Calculated properties

Formula; Space group; System; Theory; Remark; Result
monoclinic Sr2GeO4; P2_1/m; neutral F at an interstitial site (F_i), 28-atom supercell; mBJ; -; "computed largest gap near E_F 3.652 eV; computed HOMO-LUMO energy gap ΔE_HL 2.485 eV"
Y2HfP3; I4/mmm; (001) surface, 16.3 Å film; DFT (PBEsol); -; electronic DOS in a window of about ±0.2 eV centered on the Fermi energy 0.302 states/eV per atom
monoclinic MgCa5S6; C2/m; (010) surface, 17.7 Å thin film; HSE06 hybrid DFT; -; ionisation energy 4.94 eV
monoclinic Cu2AuAg7Mn; Cm; -; HISS; -; net magnetic moment μ 0.42 Bohr magnetons per atom
hexagonal Cu2Ca2PAs; P-6m2; (11-20) surface, 8.1 Å thin film; r2SCAN meta-GGA; -; computed direct band gap 0.951 eV
Mg2OS; Pmmn; Po substituting for S, 1 in 8; r2SCAN meta-GGA; -; "computed largest gap near E_F 3.494 eV; computed HOMO-LUMO energy gap ΔE_HL 3.494 eV"
hexagonal AlGaZn2Zr2; P-6m2; (11-20) surface, 4.3 Å thin film; DFT (PBEsol); -; surface energy per unit area 1.69 J/m^2
monoclinic MoWV2Si8; P2/m; Ti dopant on a vanadium site (Ti_V) (site 2 of 2), 1 of 4 replaced; BLYP; -; electronic DOS in a window of about ±0.4 eV centered on the Fermi energy 0.327 states/eV per atom
cubic PtSnGe; F-43m; neutral antisite Ge on the Sn sublattice (GeSn), relative to the pure elements, supercell of 24 atoms; DFT (PBEsol); -; formation energy E_f 0.23 eV
RhAu8; I4/mmm; -; DFT (PBEsol); -; electronic DOS in a window of about ±0.4 eV centered on the Fermi energy 0.581 states/eV per atom
monoclinic Pb4S3; C2/m; -; optB86b-vdW; -; computed energy band gap 0.00 eV
rhombohedral Co6Ru; R-3m; Fe dopant on a Co site (FeCo) (site 3 of 3), 16.7% Fe substitution; WC; -; "electronic DOS in a window of about ±0.4 eV centered on the Fermi energy 1.328 states/eV per atom; spin polarisation in the vicinity of the Fermi level -31.80 %; total magnetization of the cell 9.735 Bohr magnetons; max. atomic spin moment m_s 2.392 Bohr magnetons"
HgSb2; P-3m1; neutral N interstitial, 27-atom cell, Sb-rich; DFT (PBEsol); -; formation energy E_f 1.67 eV
rhombohedral MnPbAgLiCl6; R3; -; r²SCAN+rVV10; -; E_form -1.46 eV per atom
tetragonal BiPd9Ca2; P4/mmm; Pt dopant on a Pd site (PtPd) (site 1 of 4), 1 of 18 replaced; r2SCAN meta-GGA; -; electronic DOS in a window of about ±0.4 eV centered on the Fermi energy 0.604 states/eV per atom
Na2YScSe4; P2/m; neutral Y-on-Na antisite (site 1 of 2), 32-atom cell, from the pure elements; AM05; doubtful: it includes the strain energy of another functional's geometry; formation energy E_f -0.38 eV